Formula  System  Theory  Remark  Result
reaction of adsorbed cyclo[CCHCH(O)CHCHCH] with adsorbed O to adsorbed cyclo[CCCH(O)CHCHCH] and OH on Mo(110)  -  RPBE//rev-vdW-DF2  -  transition-state energy relative to the separately adsorbed reactants 1.96 eV
gaseous InCl2(PH3)  name: dichloro(phosphine)indium  r2SCAN-D4//ωB97X-D3(BJ)  not checked against measurements  ionization energy without geometry relaxation 8.10 eV; adiabatic ionization energy (AIE) 7.09 eV; VEA 1.99 eV; EA_adiab 2.87 eV; vertical photodetachment energy of the anion 3.49 eV